Calculations on *MoBr2 → *MoBr + *Br on Mo5Si3(110) (Si-terminated) with rev-vdW-DF2 yield a Mo-Br bond length in the transition state (breaking bond) of 3.88 Å, a transition-state imaginary-mode wavenumber with immobile slab atoms, sign dropped of 41 cm-1, a Q_ads^TS (Bader, net) of -0.78 e and a change in forward activation energy on including zero-point energy of -0.01 eV.